First-principles data

Task: estimate the r²SCAN+U result for Ca$_4$Ni$_3$CoSi$_8$O$_{24}$ in P2, #3.
Answer: hull distance 0.0 meV atom⁻¹ and crystal density 3.79 g/cm^3

Task: estimate the r²SCAN result for ZrFe in Pm-3m, #221.
Answer: reflectance trough wavelength 470 nm and dip reflectance 51 %

Task: estimate the r²SCAN+rVV10 result for the 119Sn nuclear gamma resonance (NGR) spectrum of Y$_2$SnI$_2$ in P-3m1, #164.
Answer: isomer shift at Sn nuclei (CaSnO$_3$ or SnO$_2$ standard) 1.85 mm/s, electric quadrupole splitting at the tin nucleus 0.02 mm/s, principal EFG component V$_{zz}$ at the Sn site -0.28 ×10²¹ V/m² and quadrupole asymmetry parameter for tin 0.00

Q: What does r²SCAN give for MgNi$_2$In in P4/mmm, #123?
A: The free-carrier plasma frequency is 6.04 eV, the Fermi-surface rms average of v$_F$ is 5.98 ×10⁵ m/s, the figure of merit ρ$_{0λ}$ is 8.42 ×10⁻¹⁶ Ω m², the smallest principal plasma frequency is 5.81 eV, the maximum Drude plasma frequency is 6.48 eV and the product of resistivity and electron mean free path along the most favourable axis is 8.42 ×10⁻¹⁶ Ω m².

Task: estimate the r²SCAN result for Ca$_2$VPt$_3$Si$_4$ in P-4m2, #115.
Answer: logarithmic volume derivative of the magnetic moment 1.10 and modulus of hydrostatic compression 127 GPa

Task: estimate the r²SCAN+rVV10 result for Sr$_3$Ce$_2$ThBi$_6$ in C2/m, #12.
Answer: enthalpy of formation -1.01 eV/atom

Q: What does r²SCAN+rVV10 give for FrKH$_2$ in R-3m, #166?
A: The enthalpy of formation is -0.24 eV/atom.

Q: What does r²SCAN+U give for LiVMoF$_6$ in P-31c, #163?
A: The Curie point is 4.6 K, the mean-field ordering temperature is 6.4 K, the Curie-Weiss temperature θ$_{CW}$ is 6.4 K, the spin wave (SW) bandwidth W$_{SW}$ is 2.3 meV, the spin wave stiffness parameter D$_{sw}$ is 2.6 meV Å² and the exchange constant A is 0.06 pJ/m.

Task: estimate the r²SCAN result for CsLiMnS$_2$ in I-4m2, #119.
Answer: effective mass of electrons 1.90 m0

Q: What does HSE06 give for Rb$_2$FeI$_4$ in P2$_1$, #4?
A: The magnitude of the largest Fe magnetic moment within atomic spheres is 3.58 Bohr magnetons.

Q: What does r²SCAN+rVV10 give for Cs$_3$CdBr$_6$ in Cmc2$_1$, #36?
A: The shortest Cd–Br bond length is 2.60 angstrom, the distance between nearest bromine atoms is 2.91 angstrom and the shortest Cs–Br bond length is 3.40 angstrom.

Task: estimate the r²SCAN result for KFePt$_3$O$_8$ in Cm, #8.
Answer: separation of the two highest valence bands in the VBM spin channel 0.10 eV